## MgF2(110), ligand transfer F* + SnCl4 → Cl* + SnFCl3, which hands Cl to a top Mg atom (originally bonded to 5 F), 1.58 nm² cell
r2SCAN+rVV10 results
remark: this method missed its lab check on barriers; a higher saddle may lie on the way; a lower path may exist; the saddle may be that of another motion
activation barrier relative to the adsorbed state: 0.69 eV
TS energy relative to separated reactants: -0.71 eV
activation energy of the reverse reaction, measured from the adsorbed products: 0.30 eV

## amorphous-phase GeSe, reaction Ge-Ge + H2 → Ge-H + H-Ge of one molecule with one Ge-Ge bond, one typical site, d(Ge–Ge) = 2.55 Å, attacked Ge bound to 2 Se + 2 Ge, leaving Ge to 3 Se + 1 Ge, ∠(attacked–leaving–neighbor) = 105°, 115°, 132°
r2SCAN on r2SCAN+rVV10 geometries results
remark: barely checked against measurements; a learned potential made the glass; other bonds change too; probably about 0.2 eV too low, to judge by coupled cluster on molecules; a higher saddle may lie on the way
E_act with respect to the molecule's most favorable state next to the bond: 1.12 eV

## α-cristobalite SiO2(101) at a hydroxyl coverage of 4.9 nm⁻² (one OH per silanol Si), reaction Ge-O-H* + SiH(NMe2)3 → Ge-O-SiH(NMe2)2* + HNMe2 (next cycle's ligand exchange; following O-H* + GeCl4 → O-GeCl3* + HCl and then O-GeCl3* + H2O → O-GeCl2(OH)* + HCl and then O-GeCl2(OH)* + H2O → O-GeCl(OH)2* + HCl and then O-GeCl(OH)2* + H2O → O-Ge(OH)3* + HCl; the grafted Ge is bonded to one O of the surface), 1.63 nm² supercell
RPBE//r2SCAN+rVV10 results
remark: r2SCAN+rVV10 missed its lab check on barriers; a higher saddle may lie on the way; a lower path may exist
energy barrier relative to the adsorbed reactants: 0.58 eV
E_TS relative to the separated reactants: 0.84 eV
reverse barrier height measured from the adsorbed product state: 1.08 eV
overall barrier E_b (biggest climb from any state to a downstream state, up to and including desorption): 0.84 eV

## Si0.5Ge0.5(100)-(2×1), with one Cl on each dimer atom, etch step (*Si)GeCl3 → *SiCl + GeCl2(g) (GeCl2 leaving; once the site has reacted with 2 Cl2), four-coordinate germanium site, initial bond distances 2.17, 2.17 and 2.17 Å to chlorine and 2.52 Å to silicon, 1.22 nm² cell
HSE06-D3(BJ)//r2SCAN+rVV10 with a ωB97M-V cluster correction results
remark: r2SCAN+rVV10 missed its lab check on barriers; includes the strain of a crowded layer; one random arrangement of the alloy
kinetic barrier: 0.39 eV